Task: estimate the r2SCAN result for a Ga atom (bonded to 5 O at 1.89 to 2.04 Å) (the higher in coupling of 2 such) in amorphous Ga2O3 (defect-free, quenched sample 3) (remark: such values missed their lab check; a learned potential made the glass).
Answer: quadrupole coupling C_Q of ⁷¹Ga 22.3 MHz and field-gradient asymmetry η 0.10

Task: estimate the LAK on r2SCAN geometries result for a Ga atom (bonded to 4 O; 2.82 Å from the defect) at interstitial H (charge -1; as a hydroxyl; nearest metals Ga at 2.3 Å, Zn at 2.5 Å, Ga at 2.7 Å, Ga at 2.8 Å and Zn at 3.0 Å) in low-density non-crystalline InGaZnO4 (mass density 4.75 g/cm³) (remark: such values missed their lab check; a learned potential made the glass; it may ionize in a larger cell; metals trap two of the electrons, and in HSE06 such forms are almost never as stable as charge +1; includes a lasting rearrangement of the glass).
Answer: quadrupole coupling C_Q of ⁷¹Ga -12.2 MHz